Calculated properties

Crystal; Symmetry; Method; Result
orthorhombic sodium calcium gallium fluoride NaCa2GaF8; Cmmm, no. 65; r2SCAN; computed least direct gap 7.20 eV
inverse spinel NiAl2O4; Imma, no. 74; HSE06; computed least direct gap 5.06 eV
orthorhombic silver bismuth zirconium sulfide AgBiZrS4; Imma, no. 74; HSE06; "computed least direct gap 1.49 eV; computed band gap with spin-orbit coupling 1.32 eV; computed least direct gap with spin-orbit coupling 1.44 eV"
monoclinic rubidium barium neptunium oxide Rb2Ba2NpO6; C2/m, no. 12; HSE06; computed least direct gap 4.14 eV
hexagonal lanthanum titanium oxide La2Ti3O9; P6_3/m, no. 176; HSE06; "computed least direct gap 5.66 eV; computed band gap with spin-orbit coupling 5.55 eV"
triclinic MgV6O5F19; P1, no. 1; r2SCAN+U+rVV10; computed least direct gap 0.62 eV
barite-type PbSO4; -; HSE06; "computed least direct gap 5.90 eV; computed band gap with spin-orbit coupling 5.06 eV; computed least direct gap with spin-orbit coupling 5.30 eV"
monoclinic AlNS2Cl6; P2_1/m, no. 11; HSE06; "computed least direct gap 2.83 eV; computed band gap with spin-orbit coupling 2.82 eV"